Simulation summary

[DD-PBE0 on HSE06 geometries] alpha-quartz SiO₂, nearest-neighbor Mg_{Si}–Fᵢ pair, charge -2, spin 1/2, about C1 symmetry, nucleus: O with 1 Si at 1.67 Å and 1 Mg at 2.19 Å, part of the defect and with the most spin: isotropic ¹⁷O hyperfine coupling a = -55.9 MHz, axial ¹⁷O hyperfine coupling b (A∥ = a + 2b) = -137 MHz, quadrupole coupling eQVzz/h of ¹⁷O = -14.2 MHz, net spin on the atom (in its Voronoi cell) = 0.887 electrons
[HSE06 on r2SCAN geometries] a-InGaZnO (In:Ga:Zn = 4:1:1), Zn atom (bonded to 4 O; 2.44 Å from the defect) at an O vacancy (charge +2; the missing O was bonded to 1 In, 1 Ga and 2 Zn; nearest metals In at 2.3 Å, Zn at 2.4 Å, Zn at 2.5 Å, Ga at 3.1 Å and Zn at 3.2 Å) (remark: such values missed their lab check; a learned potential made the glass; includes a lasting rearrangement of the glass): quadrupole coupling C_Q of ⁶⁷Zn = -31.3 MHz
[unimolecular rate theory on ωB97M(2)//PBE0-D3(BJ)] gaseous Si(CH3)3(N(CH3)2), 10 Pa diluted in 100 Pa N₂ (remark: the same calculation in ωB97M-V missed its lab check on main-group rates; faster routes may be missing): log10 of an upper bound on the total one-step unimolecular decomposition rate in s⁻¹ (100 °C) = -30.3, log10 of an upper bound on the total one-step unimolecular decomposition rate in s⁻¹ (200 °C) = -19.8, log10 of an upper bound on the total one-step unimolecular decomposition rate in s⁻¹ (300 °C) = -12.9, log10 of an upper bound on the total one-step unimolecular decomposition rate in s⁻¹ (400 °C) = -8.0, temperature at which an upper bound on the total one-step unimolecular decomposition rate reaches 0.01 s⁻¹ = 590 °C
[r2SCAN on r2SCAN+rVV10 geometries] pristine Cu(111), intact adsorbed N2H4, adsorption density 1.14 nm⁻²: work function with the adsorbate = 3.28 eV
[transition-state theory with Eckart tunneling on PW6B95-D3(BJ)//ωB97X-D3(BJ)] the gas-phase reaction HfI4 + cyclo[NHSiH2NHSiH2] → Hf(cyclo[NSiH2NHSiH2])I3 + HI, second reactant: a molecular model of a silazane ring of two Si; surface modeled: silicon nitride (remark: not checked against measurements; a structure keeps a stray imaginary mode): log10 of the rate constant in cm³ molecule⁻¹ s⁻¹ (100 °C, high-pressure limit) = -20.1, log10 of the rate constant in cm³ molecule⁻¹ s⁻¹ (200 °C, high-pressure limit) = -18.9, log10 of the rate constant in cm³ molecule⁻¹ s⁻¹ (300 °C, high-pressure limit) = -18.2, log10 of the rate constant in cm³ molecule⁻¹ s⁻¹ (400 °C, high-pressure limit) = -17.6
[r2SCAN+rVV10] RP-type layered perovskite Sr₃Ti₂O₇, (001) layer biaxially strained by -1%, I4/mmm space group (remark: not checked against measurements): effective coordination number of Ti = 6, largest displacement of Ti from its ideal site = 0.04 Å, largest displacement of O from its ideal site = 0.05 Å
[HSE06] HfZrO4 (Pc), F on O's site next to interstitial H, polar orthorhombic phase, Hf and Zr in alternate (001) planes, charge +1, spin 1/2, on the O site with 1 Hf and 2 Zr at a mean 2.11 Å, about C1 symmetry, nucleus: Zr with 7 O at 2.07 to 2.21 Å, 3.34 Å from the atom with the most spin (remark: hardly checked against measurements for such a metal; this charge is never the stable one; much of the isotropic part may be the PAW potential's error; the isotropic part is numerically unsure by about 3 MHz; the orbital term is left out, and may be large; the isotropic part lacks core polarization): isotropic ⁹¹Zr hyperfine coupling a = 16.1 MHz
[scalar-relativistic r2SCAN] isolated Y⁰–Lu⁰ atom pair, ΔE = E_pair − ΣE_atom, lowest electronic state identified (remark: not checked against measurements): interaction energy (2.4 Å apart) = -0.554 eV, interaction energy (2.6 Å apart) = -1.151 eV
[r²SCAN] amorphous indium gallium oxide with an atomic In:Ga ratio of 1:1, In atom (bonded to 6 O; 3.92 Å from the defect) at interstitial H (charge -1; as H on metal; nearest metals In at 1.8 Å, Ga at 2.1 Å, In at 2.3 Å, Ga at 3.3 Å and In at 3.4 Å) (remark: not checked against measurements; a learned potential made the glass; usually not the lowest form at this charge; without the cell's charged background, about 0.2 eV higher per unit of positive charge; with the core hole its sign may differ): initial-state In 1s binding-energy shift (relative to its element's mean in the defect-free film) = -0.30 eV, initial-state In 1s binding-energy shift (relative to the same atom without the defect) = -0.02 eV
[r²SCAN] GaAs (gallium arsenide), point defect V_{As}, N↑ − N↓ equivalent to 0 μB at q = +1 and 1 μB at q = 0 (remark: one charge is never the lowest (negative U); such values missed their lab check): emission width at 0 K (hole capture at charge 0) = 0.12 eV
[HSE06 on r2SCAN geometries] amorphous indium gallium oxide with an atomic In:Ga ratio of 2:1, O atom (bonded to 1 In and 2 Ga; to 2 In and 2 Ga without the defect; 3.82 Å from the defect) at an O vacancy holding two H (charge +2; as one H on metal and a hydroxyl; the missing O was bonded to 4 In; nearest metals In at 2.1 Å, In at 2.2 Å, In at 2.3 Å, In at 2.6 Å and In at 3.6 Å) (remark: such values missed their lab check; a learned potential made the glass): quadrupole coupling C_Q of ¹⁷O = 5.01 MHz
[r²SCAN] amorphous gallium zinc oxide with an atomic Ga:Zn ratio of 1:5, O atom (bonded to 1 Ga and 3 Zn at 1.87 to 2.06 Å) (the higher in coupling of 2 such), melt-quench model no. 1, without defects (remark: such values missed their lab check; a learned potential made the glass): quadrupole coupling C_Q of ¹⁷O = 2.19 MHz, field-gradient asymmetry η = 0.63
[harmonic transition-state theory on optB88-vdW//rev-vdW-DF2] the reaction HI* + F* → HF* + I* on W(110) (remark: the same calculation in rev-vdW-DF2 missed its lab check on barriers): log10 of the forward rate constant in s⁻¹ (200 °C, per site at unit coverages) = 11.7, log10 of the forward rate constant in s⁻¹ (300 °C, per site at unit coverages) = 11.9, log10 of the forward rate constant in s⁻¹ (400 °C, per site at unit coverages) = 12.0, log10 of the backward rate constant in s⁻¹ (300 °C, per site at unit coverages) = 5.4
[r2SCAN+rVV10] AbA CaC stacking configuration of the H-WSTe-on-WSe₂ bilayer (S-W-Te, S facing WSe₂), site letters run upward, cations lowercase and anions uppercase, layers constrained to equal in-plane lattice constants (remark: not checked against measurements): valence band maximum relative to the vacuum above (at Γ) = -3.745 eV, share of the valence band maximum on layer 1 from the bottom = 64 %, share of the valence band maximum on layer 2 from the bottom = 36 %, conduction band minimum relative to the vacuum above (at 0.56 of the way from Γ to K) = -3.051 eV, share of the conduction band minimum on layer 1 from the bottom = 3 %, share of the conduction band minimum on layer 2 from the bottom = 97 %
[r2SCAN+rVV10] non-crystalline SiC hydrogenated to 42 at.% H (cell formula Si₄₀C₄₄H₆₀), reaction Si-C + H2 → Si-H + H-C of one molecule with one Si-C bond, at one 2.1 Å bond picked for a low product, with the attacked Si bonded to 4 C, and the leaving C to 4 Si at angles of 98°, 109° and 128° to the bond (remark: the glass is a bond-switching model): zero-point correction to the energy of the molecule beside the bond before it reacts (relative to the free gas and the empty glass) = 0.15 eV, zero-point correction to the reaction energy (from the free gas and the empty glass) = 0.30 eV
[r2SCAN+rVV10] TiN(100) (clean surface), reaction MoCp2H2 → MoH2(C5H5)* + C5H5* (MoCp2H2 = bis(cyclopentadienyl)dihydridomolybdenum), simulation cell cross-section 1.16 nm² (remark: this method missed its lab check on barriers; a higher saddle may lie on the way; crowded by its periodic images; the adsorbed molecule has a nearly broken bond): activation barrier (from the adsorbed state) = 0.09 eV
[DD-PBE0] amorphous indium gallium zinc oxide (In:Ga:Zn = 1:3:2 in atomic ratio) with interstitial hydrogen (remark: a learned potential made the glass; not checked against measurements): standard deviation over sites of the transition level (+1/-1, counting only the hydride at -1) = 0.12 eV
[HSE06 on r2SCAN+rVV10 geometries] lanthanum–scandium co-doped tetragonal Hf₀.₅Zr₀.₅O₂ (P42/nmc), on 6.25% and 6.25% of cation sites respectively, with 3.12% of O sites vacant as compensation, no applied stress, one SQS realization with cell contents Hf₁₄Zr₁₄La₂Sc₂O₆₂ (remark: not checked against measurements; the polar phase is strongly distorted): highest filled level relative to the polar Pca21 phase's (aligned at the anions) = 0.13 eV, lowest empty level relative to the polar Pca21 phase's (aligned at the anions) = 0.29 eV
[transition-state theory on r2SCAN+rVV10] amorphous Al2O3 with 7.2 OH per nm², Mo(CO)6 adsorbed on a full inhibitor layer of (dimethylamino)dimethyl(octyl)silane (bound by SiMe2(nOct)(NMe2) + H* → SiC10H23* + C2H7N; 2.7 per nm²), less one molecule per cell,, 1.11 nm² cell, gas at 10 Pa (remark: not checked against measurements; one patch of a glass that a learned potential made; the slab has a lower form; with estimated vibrations): log10 of the equilibrium fractional coverage by the intact molecule, ignoring reactions (250 °C) = -7.9
[HSE06] single N-for-O substitution in an amorphous oxide with cation composition In:Ga:Zn = 3:1:1, on a threefold-coordinated O site with Ga (1.85, 1.95 Å) and In (2.16 Å) neighbors in the pristine host (remark: a learned potential made the glass; not checked against measurements, and a related check on crystals missed; a single hole may be bound too weakly; one site in one model): effective correlation energy U = 0.20 eV
[HSE06] InGaZnO4 (P2/m), Al on Ga's site next to Zn on Ga's site, Ga and Zn ordered in rows, charge 0, spin 1/2, about Cs symmetry, nucleus: In with 6 O at 2.15 to 2.23 Å, 4.42 Å from the atom with the most spin, mean of 2 alike (remark: the sign means little, as η is near 1): quadrupole coupling eQVzz/h of ¹¹⁵In = 153 MHz, field-gradient asymmetry η = 0.91
[RPBE//rev-vdW-DF2] CoI2 (C2/m) (remark: not checked against measurements; open d shells are described poorly without a U): harmonic free energy of formation at 200 °C (from solid Co and I2 gas at 1 bar) = 0.277 eV/atom, harmonic free energy of formation at 300 °C (from solid Co and I2 gas at 1 bar) = 0.328 eV/atom, harmonic free energy of formation at 400 °C (from solid Co and I2 gas at 1 bar) = 0.378 eV/atom
[r2SCAN+rVV10] substrate-free ultrathin HfO₂ film (polar orthorhombic Pmn21 parent phase, (011) orientation, 4 cation layers), planes indexed in a 3.4 Å × 5.1 Å × 3.8 Å cell, no surface passivation, +/− faces refer to the polarization as cleaved (remark: not checked against measurements; the film left that phase as it relaxed, and what it became depends on the search): effective coordination number in cation layer 1 (counted from the polarization's positive face) = 5.8, effective coordination number in cation layer 2 (counted from the polarization's positive face) = 6.7, effective coordination number in cation layer 3 (counted from the polarization's positive face) = 6.7, effective coordination number in cation layer 4 (counted from the polarization's positive face) = 5.8
[scalar-relativistic Hartree-Fock] isolated B⁰–Rb⁰ atom pair, head-on approach along the lowest potential curve found, at the stated c.m. energy (remark: not checked against measurements): distance of closest approach (at 1 eV) = 2.113 Å, distance of closest approach (at 3 eV) = 1.824 Å, distance of closest approach (at 10 eV) = 1.421 Å, distance of closest approach (at 30 eV) = 1.115 Å, distance of closest approach (at 100 eV) = 0.824 Å, distance of closest approach (at 300 eV) = 0.574 Å